{"compound": "SnHg₂STe₂", "space_group": "#12", "method": "MS0", "electronic density of states near the Fermi level (within about 0.4 eV) [states/eV per atom]": 0.311}
{"compound": "LaZn₄Ga₂", "space_group": "#65", "system": "at a pressure of 5 GPa", "method": "DFT (PBEsol)", "electronic density of states near the Fermi level (within about 0.2 eV) [states/eV per atom]": 0.295, "G_VRH [GPa]": 50.32, "VRH Young's modulus [GPa]": 130.3, "isotropic Poisson ratio (VRH)": 0.295, "polycrystalline longitudinal sound velocity [km/s]": 4.742, "isotropic aggregate VS [km/s]": 2.556}